First-principles data

## cyclo[C(CHCH3)CHCHCHCHCH] adsorbed on Mo(111)
r2SCAN+rVV10//rev-vdW-DF2 results
remark: the same calculation in rev-vdW-DF2 missed its lab check
ΔE_f [CH4(g)/H2(g) reference]: 6.26 eV

## nitrogen substituting for oxygen in amorphous InGaZnO4, original site bonds O–Ga 1.89 Å, O–Zn 1.95 Å, O–In 2.12 Å, E_F = E_CBM, chemical potentials from ½N2 and ½O2
DD-PBE0 results
remark: a learned potential made the glass; not checked against measurements, and a related check on crystals missed; one site in one model
defect formation energy, q = -1: 3.45 eV